Computed values

With binary-encounter-Bethe (BEB) theory on G0W0 levels//ωB97X-D3(BJ), we obtain for gaseous MoFCl (name: chlorofluoromolybdenum) (remark: not checked against measurements) a total ionisation cross section σ_ion for 70 eV electrons of 10.1 Å², a total ionisation cross section σ_ion for 100 eV electrons of 9.93 Å², a total ionisation cross section σ_ion for 200 eV electrons of 8.06 Å², a total ionisation cross section σ_ion for 500 eV electrons of 4.85 Å² and a total ionisation cross section σ_ion for 1000 eV electrons of 2.97 Å².
With harmonic transition-state theory on RPBE//rev-vdW-DF2, we obtain for the surface reaction SiHCl₃* → SiCl₃* + H* on NiSi (111), Ni/Si-terminated, carrying 1.9 Cp per nm² beforehand (cell cross-section 1.54 nm^2) (remark: the saddle is mainly another motion than the bond's breaking; may be too fast, as any rise to the separated fragments isn't counted) a log₁₀ of the reaction probability per gas-surface collision at 300 °C, without blocking by the layer of -9.5.
With HSE06 on r2SCAN geometries, we obtain for an O atom (bonded to 1 In and 2 Ga at 1.82 to 2.07 Å) in amorphous In-Ga oxide (In:Ga = 1:1) (defect-free, quenched sample 5) (remark: such values missed their lab check; a learned potential made the glass) an electric quadrupole coupling constant C_Q of the O-17 nucleus of 5.05 MHz.
With HSE06 on r2SCAN geometries, we obtain for an O atom (bonded to 1 Ga and 2 Zn; 2.92 Å from the defect) at an O vacancy holding one H (charge +1; as H on metal; the missing O was bonded to 3 In and 1 Ga; nearest metals Ga at 1.7 Å, In at 2.4 Å, In at 2.4 Å, In at 2.8 Å and Zn at 3.5 Å) in amorphous In-Ga-Zn oxide (In:Ga:Zn = 5:1:6) (remark: such values missed their lab check; a learned potential made the glass) an electric quadrupole coupling constant C_Q of the O-17 nucleus of 5.48 MHz.
With RPBE, we obtain for a dangling bond of O3≡Ge• type near the Ge(001)/GeO₂ interface (3.7 Å into the amorphous GeO2 from interface 2, total charge 0, reaction: Ge• + HF → Ge-F + H) (remark: one path at one site in one model; not checked against measurements) an Ea (forward) of 1.91 eV, a reverse activation energy of 0.47 eV and a ΔE = E_final − E_initial of 1.44 eV.
With DFT (PBEsol), we obtain for the band of the O-H stretch of OH bonded to Ga and In (one mode per cell) at the reacting site before the step O-H* + WF6 → O-WF5* + HF on amorphous InGaZnO₄ surface carrying 6.9 × 10¹⁴ OH/cm² (supercell cross-section 1.2 nm²) (remark: such values missed their lab check in r2SCAN+rVV10; one small patch, and a learned potential made the glass) a harmonic frequency of 3670 cm⁻¹.
Calculations on an O atom (neighbours Ga at 1.83 Å (which has 4 O), Ga at 1.89 Å (4 O), Zn at 2.02 Å (4 O)) in amorphous Ga-Zn oxide (Ga:Zn = 2:1) (defect-free, quenched sample 1, 1 eV broadening, energy scale calibrated to ZnO's measured peak) with r2SCAN with half a core hole (remark: not checked against measurements; a learned potential made the glass) yield a peak absorption cross section at the oxygen K edge (1st peak out of 3) of 1.16 Mb, an O K-edge XAS intensity at the top of peak 2 of 3 (as a cross section) of 0.58 Mb and an O K-edge XAS peak height (absolute cross section, 3rd of 3 peaks) of 0.55 Mb.
Calculations on the gas-phase reaction [TaMe5]2 → 2 TaMe5 with PBE0-D3(BJ) (remark: not checked against measurements; the dimer is a loose pair) yield a reaction entropy at 298 K and 1 bar of 155 J/(mol K).
With ωB97M-V with measured sublimation enthalpies and rev-vdW-DF2's formation energy of the solid, we obtain for the reaction 2 Ni(iPr-dad)2(g) + 3 Al(C2H5)3(g) → Ni2Al3(s) + 8 CH3CCH(g) + 9 C2H4(g) + 8 HCN(g) + 33/2 H2(g) (iPr-dad: 1,4-diisopropyl-1,4-diazabutadiene) (remark: this method missed its lab check) an enthalpy of reaction at 298 K of 31.45 eV.
Calculations on a defect pair of N substituting for O and Nb substituting for Sn in tetragonal rutile stannic oxide (charge-state-specific ground-state geometry) with DFT (r2SCAN) (remark: the pair may not be bound; not checked against measurements) yield a relaxation volume (charge state +1, electron reservoir at the VBM) of 1.1 Å^3 and a relaxation volume at charge +1, Fermi level at the bottom of the conduction band of 9.7 Å^3.
With r2SCAN molecular dynamics, we obtain for the recoil ejection of O from the surface of rearranged form of amorphous HfO2 with F (kick along the outward normal to the O atom, which has 2 O-Hf bonds to the surface and lies 2.49 Å below the highest atom, 1.19 nm² cell at 0 K, one trajectory after a recoil of 13.32 eV) (remark: a learned potential made the glass) an upward displacement of the O atom at 45.45 fs of 3.55 Å and an upward displacement of the O atom at 56.44 fs of 4.08 Å.
Calculations on a PKA on the As sublattice of ordered In₀.₅Ga₀.₅As (CuAu-ordered zinc blende structure, bonded to 2 Ga and 2 In, 144-atom cell at 0 K, kicked along [1 -0.15 -0.7], 42° from pointing at a bonded neighbour, on a line that passes 1.1 Å from the As atom 4.2 Å ahead) with r2SCAN molecular dynamics yield a maximum displacement of the primary knock-on atom after a recoil of 6.91 eV of 2.32 Å, a maximum displacement of the primary knock-on atom after a recoil of 8.29 eV of 2.61 Å, a maximum displacement of the primary knock-on atom after a recoil of 9.95 eV of 2.94 Å, a maximum displacement of the primary knock-on atom after a recoil of 11.9 eV of 3.36 Å, a maximum displacement of the primary knock-on atom after a recoil of 14.3 eV of 4.08 Å and a maximum displacement of the primary knock-on atom after a recoil of 15.7 eV of 5.40 Å.
With B2GP-PLYP-D3(BJ)//ωB97X-D3(BJ), we obtain for the gas-phase dissociative electron attachment e⁻ + SbCl2(OSiMe3) → SbCl2⁻ + OSiMe3 (remark: not checked against measurements; a ground state's spin is unsure) a thermochemical reaction threshold ΔE(0 K) of 2.15 eV.
Calculations on one impact of a neutral 15 eV Ar atom on single-layer WS₂ (normal incidence, aimed 0.1 Å from the highest atom (S), path passing 0.10 Å from S at the top and 1.73 Å from W 1.6 Å below the top, slab at 0 K, depth below the host's highest atom (negative above)) with r2SCAN molecular dynamics (remark: one trajectory, not a mean) yield an E_kin,proj(t = 1.3 fs) of 15.01 eV, an E_kin,proj(t = 8.9 fs) of 14.91 eV, an E_kin,proj(t = 16.7 fs) of 13.86 eV, an E_kin,proj(t = 25.1 fs) of 8.60 eV, an E_kin,proj(t = 29.4 fs) of 4.69 eV and an E_kin,proj(t = 58.5 fs) of 0.43 eV.
Calculations on an O atom (neighbours Ga at 1.84 Å (which has 4 O), In at 2.02 Å (4 O), In at 2.25 Å (4 O); 3.62 Å from the defect) at an O vacancy holding one H (charge -1; as H on metal; the missing O was bonded to 1 In and 2 Ga; nearest metals Ga at 1.6 Å, In at 1.7 Å, Ga at 2.1 Å, Ga at 3.2 Å and Ga at 3.8 Å) in non-crystalline In-Ga oxide of metal composition In:Ga = 1:2 with DFT (r2SCAN) (remark: such values missed their lab check; a learned potential made the glass; metals trap two of the electrons, and in HSE06 such forms are almost never as stable as charge +1) yield an electric quadrupole coupling constant C_Q of the O-17 nucleus of 6.04 MHz and an EFG asymmetry parameter η of 0.56.
With r2SCAN+rVV10, we obtain for the reaction O-H* + (O)2SiHCl* → (O)3SiH* + HCl (later ligand exchange; following O-H* + SiHCl3 → O-SiHCl2* + HCl and then O-H* + O-SiHCl2* → (O)2SiHCl* + HCl; the grafted Si is bonded to two O of the surface) on α-Al₂O₃(0001), hydroxylated, 15.3 bridging OH groups/nm² (periodic surface cell, 1.37 nm²) (remark: not checked against measurements) a reaction energy including product desorption of 0.89 eV.
With PBE0-D3(BJ) on r2SCAN+rVV10 geometries, we obtain for the reaction W-O + HCl → W-Cl + H-O of one molecule with one W-O bond in amorphous WO3 (at one 1.81 Å bond picked as typical, with the attacked W bonded to 4 O, and the leaving O to 2 W at an angle of 124° to the bond) (remark: the same calculation in r2SCAN+rVV10 missed its lab check on reaction energies; a learned potential made the glass; its cells are open ones, with large voids; the search is unsure in glasses with a metal; the attacked bond doesn't fully break) a ΔE_rxn (vs. free molecule + empty glass, negative = favourable) of -0.07 eV.
With hybrid DFT (HSE06), we obtain for a defect pair of S substituting for O and Zr substituting for Si in quartz (silicon dioxide) (P3₂21) (charge +1, spin 1/2, about C1 symmetry, nucleus: O with 1 Si at 1.61 Å and 1 Zr at 1.90 Å, 2.91 Å from the atom with the most spin) a net p-electron spin within the atom's projector augmented-wave sphere of 0.013 electrons.
Calculations on the reaction C3H7* → H* + C3H6(g) (β-hydride elimination; the group's β H atom goes to the Ge atom that bore the alkyl) at the two atoms of one dimer (Ge-C3H7 and Ge-H) on otherwise H-covered Ge(001)-2×1 (2.56 nm² cell) with r2SCAN+rVV10 (remark: not checked against measurements) yield a reaction energy including product desorption of 1.48 eV, a ΔE(ads. products), pre-desorption reaction energy of 1.24 eV and a desorption energy E_des (gaseous product) of 0.24 eV.
Calculations on the formation of N(CH₃)₂* and SiH₃* from SiH₃N(CH₃)₂* on the Si-terminated (101̄2) face of NbSi₂ precoated with silicon at 13.7 at./nm² (cell cross-section 1.53 nm^2) with RPBE//rev-vdW-DF2 (remark: the layer has a lower arrangement that the search missed; the surface itself rearranges) yield an ETS relative to the gas-phase reactant of 0.59 eV.
With r2SCAN+rVV10, we obtain for a 2-atom Re cluster on bare GaAs(110) (lowest heaped or upright form) a shortest Re-Re distance in the cluster of 2.21 Å, a d_min(Ga_surf) of 2.36 Å, a total Bader charge of the cluster of 0.15 e, a μ_spin(cluster), Hirshfeld of 0.1 μB and a cluster/support interaction energy with the isolated cluster kept at its adsorbed geometry (positive for attraction) of 5.59 eV.
With PBEsol ΔSCF on r2SCAN+rVV10 geometries, we obtain for a C atom (bonded to 3 H and C, and to Ru of the surface) of intact adsorbed Mo(NtBu)2(NMe2)2 on bare Ru(0001) (coverage 0.63 per nm²) (remark: its lab check passed, but had no case like this; partly dissociated, with a bond stretched by over 18%) a binding energy of the C 1s photoemission line (zero at the Fermi level, calibrated using one measured line) of 284.30 eV.
Calculations on Rh(EtCp)(cod) adsorbed on Rh(211) precovered with 7.9 NH per nm² (1.78 nm² cell, cod: 1,5-cyclooctadiene) with r2SCAN+rVV10//rev-vdW-DF2 (remark: the same calculation in rev-vdW-DF2 missed its lab check on clean surfaces; the slab's lower magnetic state isn't used) yield an adsorption energy (negative values indicate binding) of -1.25 eV.
Calculations on a defect pair of Zn substituting for Ga and a P vacancy in cubic gallium(III) phosphide (charge 0, atom: Zn with 3 P at 2.29 Å, part of the defect) with DFT (r2SCAN) (remark: the vacancy's electrons may be shared out unevenly) yield a net Bader charge on Zn in the ground state of 0.60 e.